HSE12s run on 2H-NiBaO₃ finished: calculated largest spacing between adjacent energy levels near the Fermi level = 3.735 eV, calculated E_LUMO − E_HOMO = 3.735 eV
HSE06 run on tetragonal La₂AsSe (I4₁/amd) (remark: doubtful: it includes the strain energy of another functional's geometry) finished: E_form = -2.07 eV per atom
HSE06+D3(BJ) run on monoclinic Bi₂Sb₄S₄Te₅ (Cm), 2D slab, 1 layer (remark: doubtful: it includes the strain energy of another functional's geometry) finished: E_form = -0.14 eV per atom
PBEsol run on orthorhombic Sn₃PbSe₄ (Cmmm), S on the Se site (SSe) (next to 1 Pb and 5 Sn), 1 in 16 finished: ΔE_sub = 0.04 eV
HISS run on rhombohedral Pb₃MgS₄ (R-3m) finished: calculated E_g (direct) = 1.379 eV
AM05 run on orthorhombic Zr₃CN (Imm2) (remark: doubtful: it includes the strain energy of another functional's geometry) finished: formation energy referenced to the Immm phases of Zr₃N₂ and Zr₃C₂ = -22.05 meV per atom
PBEsol run on monoclinic AgP₃O₈ (C2/m), Cu on the Ag site (CuAg), 1 in 4 finished: ΔE_sub = 0.15 eV
r2SCAN+D3(BJ) run on monoclinic SbSeO (C2), 2D slab, 3 layers finished: IP = 5.28 eV